Calculated properties

tungsten platinum nitride (W3Pt2N) (P4132, cubic) was studied in DFT (r2SCAN), where its formation energy from the elements equals -0.28 eV/atom.

barium vanadium nitride (Ba5VN5) (C2/m, monoclinic) was studied in r2SCAN+rVV10, where its second-order elastic constant C44 equals 3.3 GPa, its second-order elastic constant C55 equals 13.0 GPa, its second-order elastic constant C66 equals 27.7 GPa, its second-order elastic constant C15 equals -0.4 GPa, its second-order elastic constant C25 equals -3.3 GPa and its second-order elastic constant C35 equals 0.9 GPa.

Within DFT (r2SCAN), strontium palladium copper antimonide (SrPd4CuSb2) (R-3m, rhombohedral) is found to have a plasma energy of 4.61 eV, an RMS Fermi velocity of 5.36 ×10⁵ m/s, a ρ_0 × λ of 13.4 ×10⁻¹⁶ Ω m², a lowest free-carrier plasma energy of 2.47 eV, a maximum plasma frequency of 5.37 eV and a product of resistivity and electron mean free path along the most favourable axis of 10.4 ×10⁻¹⁶ Ω m².

Within r2SCAN+U+rVV10, thallium copper neptunium fluoride (Tl2Cu3NpF12) (R-3m, rhombohedral) is found to have a mean atomic volume of 16.7 Å3/atom.

intermetallic Pd14PtIn (Amm2, orthorhombic) was studied in DFT (r2SCAN), where its site-projected magnetic moment of Pt equals 0.28 μB.

Within r2SCAN+rVV10 shifted to the HSE06 gap, Ag2GaSbSe4 (I-4) is found to have a refractive index at 589 nm (E ⊥ c) of 3.05 and a refractive index n_c at 589 nm of 3.31.

barium strontium sulfide (Ba2SrS3) (Immm, orthorhombic) was studied in r2SCAN+rVV10, where its calculated energy gap equals 2.57 eV.

potassium iron sulfide (KFe2S3) (Cmcm, orthorhombic) was studied in DFT (r2SCAN), where its bandgap pressure coefficient α_P equals -57.0 meV/GPa, its calculated hydrostatic deformation potential of the gap (dE_g/dlnV) equals 1.07 eV, its calculated derivative of the smallest direct gap with respect to ln V equals 0.85 eV, its logarithmic volume derivative of the magnetic moment equals 0.21 and its modulus of hydrostatic compression equals 18.8 GPa.

Within hybrid DFT (HSE06), Tl2H2Te (R-3m, rhombohedral) is found to have a calculated lowest direct bandgap of 1.47 eV, a calculated band gap in the presence of spin-orbit coupling of 0.20 eV and a calculated smallest direct gap including spin–orbit coupling (SOC) of 1.01 eV.

Within r2SCAN+rVV10, bismuth indium sulfide (Bi2In4S9) (P21/m, monoclinic) is found to have a B/G ratio of 1.74, a compressional wave velocity of 3.50 km/s, a sound velocity v_T (shear mode) of 2.00 km/s, a mean sound speed of 2.22 km/s, a T_Debye of 231 K and a κ_ph,min of 0.51 W/m·K.

calcium uranium oxide (CaU2O6) (Immm, orthorhombic) was studied in hybrid DFT (HSE06), where its calculated energy gap equals 2.56 eV.

KCaHF2 (P4/mmm, tetragonal) was studied in r2SCAN + SOC, where its valence-band spin splitting Δ_v equals 0.00 meV, its k-linear spin-splitting coefficient of the valence band equals 0.00 eV Å, its CB spin splitting equals 0.00 meV and its coefficient α of the linear-in-k spin splitting in the conduction band equals 0.00 eV Å.

Sr4Co3C5 (P-1) was studied in DFT (r2SCAN), where its smallest carbon–carbon separation d_min equals 1.30 Å, its NN Co–C separation equals 1.82 Å and its NN Sr–C separation equals 2.71 Å.

Within DFT (r2SCAN), barium strontium zinc oxide (BaSr2ZnO4) (Cmcm, orthorhombic) is found to have an E(VB) − E(VB−1) of 0.00 eV.

Within DFT (r2SCAN), intermetallic PtIn5 (P21/m, monoclinic) is found to have a density of states at the Fermi energy including spin-orbit interaction of 0.38 per eV per atom.

Within DFT (r2SCAN), intermetallic Mg2ZrAl (P4/mmm, tetragonal) is found to have a mean interband ε″ (800–2500 nm) of 22.